Calculated properties

Calculations on Hf₂CS MAX phase with r2SCAN meta-GGA yield a magnetic moment of 0.00 μB per atom. With PBEsol, for the best-conducting or the mean polarisation, we obtain for ZrSi2 (Cmcm) (wavelength: 633, thickness: 10) (remark: above a zero of ε1 at 0.78 eV that is too damped to count) an energy of the lowest-lying plasmon mode for the most conducting or the mean polarization of 17.93 eV. Calculations on PdAlGe (F4̄3m, #216) with r2SCAN meta-GGA yield a density ρ of 6.62 g/cm³, a ΔE vs. competing phases of 167 meV atom⁻¹, a cohesive energy of 4.31 eV per atom and a density of states at the Fermi level of 0.35 per eV per atom. Calculations on Rb₃TaO₄ (Pmmn, #59) with r2SCAN meta-GGA yield a formation energy from the elements of -2.41 eV per atom. Calculations on BaCdSb (P-6m2) with a learned potential, on a structure that the potential relaxed and DFT didn't yield a mean atomic volume of the structure optimised with a machine-learned potential and not with DFT of 32.54 A^3/atom, a formation energy from a machine-learning potential on its own relaxed structure without DFT relaxation of -0.730 eV per atom and a MLIP energy above competing phases (MLIP-relaxed structure, no DFT relaxation) of 132 meV atom⁻¹. Calculations on LiNbO₂F₂ (I4̄m2, #119) with HSE06 hybrid DFT yield a calculated smallest valence-to-conduction band separation at the same k-point of 4.32 eV. With r2SCAN meta-GGA, we obtain for CaP2O6 (C2/m) a density ρ of 2.42 g/cm³, a ΔE vs. competing phases of 103 meV atom⁻¹ and a cohesive energy of 5.50 eV per atom. In experiments on CaP2O6 (tetragonal), the density is 2.82 g/cm³. With r2SCAN+D4, we obtain for BiCl₃ (P6₃, #173) (window: 120 400) a position of the strongest Raman peak between 120 and 400 cm⁻¹ of 238 cm⁻¹, a Raman scattering efficiency of the strongest peak in the 120–400 cm⁻¹ range of 993.8 10⁻⁹ per cm and steradian, a total Raman efficiency S_tot in the 120–400 cm⁻¹ window without LO lines of 2345.6 10⁻⁹ per cm and steradian, an integrated intensity of the strongest Raman peak between 120 and 400 cm⁻¹ relative to the whole spectrum of 15 % and a highest zone-centre vibrational wavenumber excluding the longitudinal-optical (LO) shift of 275 cm⁻¹. Calculations on SrAcAlO₄ (Cmcm, #63) with a symmetry test for piezoelectricity yield an absolute c-axis piezoelectric strain coefficient d_33 of 0.0 pC/N, a largest squared coupling factor of the longitudinal thickness mode of 0.0 %, a highest longitudinal piezoelectric charge constant of 0.0 pC/N, a maximum longitudinal piezoelectric stress coefficient of 0.00 C/m², a max. clamped-film piezoelectric constant e31,f of 0.00 C/m² and a largest g_33 over all crystal orientations of 0 mV m/N. With PBEsol, at 300 K with vibrations, we obtain for Li₂TiWO₆ (R3, #146) a mean atomic volume at room temperature from the PBEsol functional with lattice vibrations of 10.14 A^3/atom. With DFT (PBEsol), we obtain for AcH₂ (Fm3̄m, #225) a resistivity ρ at 300 K of 15.3 μΩ·cm. Calculations on Li₂SrOBr₂ (Cmc2₁, #36) with r2SCAN meta-GGA yield a magnetic moment of 0.00 μB per atom.